Crystal & System & Theory & Remark & Switching barrier [meV per formula unit] & Energy of the reversed state relative to the start, with the dopants left in place [meV per formula unit] & Spontaneous polarization (half the charge switched along c) [μC/cm²] \\
\hline
polar orthorhombic Hf0.5Zr0.5O2 (space group Pca2_1) with 12.5% of the cations replaced by Gd and 12.5% by Nb & zero external stress, one special quasi-random Hf12Zr12Gd4Nb4O64 cell, domain-wall-free switching with interchange of the spacer and polar layers & PBEsol & not checked against measurements & 29.5 & -9.0 & 52.7 \\
polar orthorhombic (Pca21) ZrO2 with In on 12.5% of the cation sites and Nb on 12.5% of the cation sites & stress-free, one quasi-random Zr24In4Nb4O64 cell, uniform polarization reversal through the tetragonal structure & PBEsol & not checked against measurements & 35.8 & 0.3 & 53.2 \\